Simulation summary

## A15 Nb3Ga
DFT (r2SCAN) results
volumetric mass density: 8.405 g cm⁻³
average nearest-neighbor distance ⟨dNN⟩: 2.658 Å
cell length a: 5.164 Å
mean bond length between the Ga site and its 12 nearest neighbours: 2.887 Å
expt.: a = 5.171 Å (Cr3Si type, annealed)

## LuCu2Si2 in I4/mmm
DFT-PBEsol results
volumetric mass density: 8.055 g cm⁻³
average nearest-neighbor distance ⟨dNN⟩: 2.451 Å
cell length a: 3.861 Å
lattice parameter c: 9.908 Å
mean bond length between the Lu site and its 16 nearest neighbours: 3.052 Å
expt.: a = 3.907, c = 9.995 Å (ThCr2Si2 type, powder, 300 K, X-ray diffraction)